According to r2SCAN+rVV10, the reaction N2H4 → NHNH2* + H* (dissociative adsorption) on uncovered Al(111) surface (1.10 nm² surface cell) has a TS bond length of the H–N bond that is cleaved of 1.49 angstrom and a ν$_i$(TS), lower bound of 1213 1/cm. At the r2SCAN+rVV10 level, the reaction O-H* + Ta(NtBu)(NEt2)3 → O-Ta(NtBu)(NEt2)2* + HNEt2 (first ligand exchange) on hydroxylated m-ZrO$_2$(001), OH_br density = 7.5 nm⁻² (br = bridging) (1.07 nm² surface cell) (remark: crowded by its periodic images) shows a TS distance between the H and N atoms that become bonded of 1.72 angstrom, a TS distance between the Ta and O atoms that become bonded of 2.75 angstrom, a TS bond length of the O–H bond that is cleaved of 1.03 angstrom, a TS bond length of the Ta–N bond that is cleaved of 2.12 angstrom and a ν$_i$(TS), lower bound of 24 1/cm.